We ran r²SCAN on oxygen vacancy (V_O) in the vicinity of the Si₄O₅N₂/Si(001) interface (1.3 Å into the Si from interface 2, total charge +1, reaction: Si-H-Si → Si-Si + H on a nearby anion) (remark: one path at one site in one model; the products have a lower arrangement; only H's modes are counted; not checked against measurements) and found that its ZPE correction to the forward barrier (H) is -0.079 eV, its ΔE_ZPE‡ (forward, D) is -0.056 eV, its change in reverse barrier height due to zero-point energy, H case is -0.138 eV, its ΔE_ZPE,rev (D) is -0.097 eV, its ΔZPE of reaction for H is 0.059 eV and its zero-point vibrational energy (ZPVE) correction to the energy of reaction, deuterium case is 0.042 eV.
We ran r²SCAN on an As dangling bond with mixed Al/Ga/In back bonds (one of each) near the As-terminated In₀.₅Ga₀.₅As(001)/Al₂O₃ interface (1.1 Å into the In0.5Ga0.5As from interface 1, the upper As-terminated (001) face of In0.5Ga0.5As against Al2O3, total charge 0, reaction: As-H + H′2 → As-H′ + HH′) (remark: one path at one site in one model; an end point may not be fully relaxed; more than one step, with one saddle converged; the path dips below its end; only H's modes are counted; not checked against measurements) and found that its ZPE correction to the forward barrier (H) is -0.123 eV, its ΔE_ZPE‡ (forward, D) is -0.087 eV, its change in reverse barrier height due to zero-point energy, H case is -0.123 eV, its ΔE_ZPE,rev (D) is -0.087 eV, its ΔZPE of reaction for H is -0.001 eV and its zero-point vibrational energy (ZPVE) correction to the energy of reaction, deuterium case is -0.001 eV.
We ran r²SCAN on a normal Si-Si bond near the SiO₂/Si₀.₂₅Ge₀.₇₅(001) interface (relaxed Si₀.₂₅Ge₀.₇₅) (0.7 Å into the Si0.25Ge0.75 from interface 2, total charge 0, reaction: Si-Si + HF → Si-F + H-Si) (remark: one path at one site in one model; an end point may not be fully relaxed; only H's modes are counted; not checked against measurements) and found that its ZPE correction to the forward barrier (H) is -0.166 eV, its ΔE_ZPE‡ (forward, D) is -0.117 eV, its change in reverse barrier height due to zero-point energy, H case is -0.088 eV, its ΔE_ZPE,rev (D) is -0.063 eV, its ΔZPE of reaction for H is -0.077 eV and its zero-point vibrational energy (ZPVE) correction to the energy of reaction, deuterium case is -0.055 eV.
We ran rev-vdW-DF2 on the reaction (CH3)3CN* → CH3C(CH2)(CH3)N* + H* on Si-terminated tetragonal MoSi2(112) precovered with 7.3 N per nm² (1.24 nm² cell) (remark: the layer has a lower arrangement that the search missed; the surface itself rearranges; may include a further rebuilding of the surface) and found that its zero-point energy correction to the forward activation energy is -0.16 eV.
We ran r²SCAN on a regular Si-Ge bond near the interface of SiO2 on Ge(001) (0.2 Å into the amorphous SiO2 from interface 2, total charge 0, reaction: Si-Ge + H2O → Si-OH + H-Ge) (remark: one path at one site in one model; only H's modes are counted, with one too many at the saddle; not checked against measurements) and found that its ZPE correction to the forward barrier (H) is -0.098 eV, its ΔE_ZPE‡ (forward, D) is -0.069 eV, its change in reverse barrier height due to zero-point energy, H case is -0.007 eV, its ΔE_ZPE,rev (D) is -0.005 eV, its ΔZPE of reaction for H is -0.091 eV and its zero-point vibrational energy (ZPVE) correction to the energy of reaction, deuterium case is -0.064 eV.
When breakdown of W(CH₃)Br₄ already adsorbed on tungsten (110) into WBr₄* and CH₃* is calculated with rev-vdW-DF2 (remark: the saddle has no imaginary mode on a rigid slab; further bonds break past the saddle), the zero-point energy correction to the forward activation energy is -0.02 eV.